Simulation summary

Q: What does WC give for Cd substituting for In in Mg2InBi (Pmmn) (1 in 8)?
A: The density of states within about 0.4 eV of the Fermi level is 0.432 states/eV per atom.

Q: What does PBEsol give for Zr2TiGa2 (P4/mbm, No. 127)?
A: The density of states within about 0.2 eV of the Fermi level is 1.094 states/eV per atom, the spin polarisation near the Fermi level is 1.41 %, the shear modulus (Hill average) is 77.93 GPa, the Young's modulus (Hill average) is 193.1 GPa, the elastic constant C11 is 216.7 GPa and the elastic constant C12 is 71.52 GPa.

Task: estimate the HSE06+D3(BJ) result for ZrTaSe2Te2 (P-3m1, No. 164).
Answer: bulk modulus 48 GPa

Task: estimate the PBEsol result for the (001) facet of Ni2HfSi (Pmma, No. 51) (slab thickness = 6.0 Å).
Answer: work function 4.24 eV

Task: estimate the r2SCAN result for Ni(Fe) in delta-FeAl3Si2 (Pbcn, No. 60) (1 out of 4) (remark: doubtful).
Answer: substitution energy 0.03 eV

Q: What does optB88-vdW give for Y(i)^0 in Y2CuSe (P2_1/m, No. 11) (32-atom supercell, referenced to the pure elements) (remark: doubtful: it includes the strain energy of another functional's geometry)?
A: The defect formation energy is 3.53 eV.

Q: What does HISS give for Ti2MoAu (P4/mmm, No. 123)?
A: The density of states within about 0.4 eV of the Fermi level is 0.537 states/eV per atom.

Q: What does r2SCAN give for Pb2SnHgTe4 (P2/m, No. 10)?
A: The lattice constant a is 7.814 Å, the lattice constant b is 4.506 Å, the lattice constant c is 7.862 Å, the density is 7.942 g/cm³, the mean distance to the nearest neighbour is 3.153 Å and the mean distance from Sn to its 6 nearest neighbours is 3.157 Å.

Task: estimate the r2SCAN result for WMnPd14 (P4/mmm).
Answer: lattice constant a 5.536 Å and lattice constant c 7.768 Å

Task: estimate the PET-OMAD-S (machine-learned potential) result for Au(In)^0 in Au8CuIn2 (Immm, No. 71) (33-atom supercell, referenced to the pure elements).
Answer: defect formation energy 0.62 eV

Q: What does r2SCAN give for Ge(Si) (next to 4 Hf, 4 Nb and 1 Zr) in ordered Hf0.5Zr0.5NbSi (I4mm, No. 107) (1 out of 10)?
A: The lattice constant a is 3.823 Å, the lattice constant c is 14.75 Å, the mean distance from the doped site to its 9 nearest neighbours is 2.786 Å and the change in volume per atom is 0.284 %.

Task: estimate the MACE-MPA-0 (machine-learned potential) result for Co2Pd2Ni3 (R3m).
Answer: bulk modulus 191 GPa

Task: estimate the r2SCAN+D3(BJ) result for Bi(Se) (site 4 of 5) in In2Se5 (P1, No. 1) (1 out of 20).
Answer: substitution energy 0.82 eV

Q: What does SOGGA give for Se substituting for N (site 3 of 3) in Y2C3N6 (C2/m) (1 in 18) (remark: doubtful: it includes the strain energy of another functional's geometry)?
A: The substitution energy is 3.95 eV.

Q: What does TM give for a (100) slab of Ru4Ni3 (≈8-Å-thick layer, film plane {221} in the underlying cubic frame, outermost Ru exchanged for Fe)?
A: The theoretical band gap is 0.00 eV.

Q: What does HISS give for Hg2SiTe4 (I-42m)?
A: The theoretical band gap is 1.68 eV.